DFT results

Task: estimate the HSE result for ScGeTe3 [R-3] (carriers: electrons) (remark: or more).
Answer: m_e* (HSE06, heaviest direction) 50 m0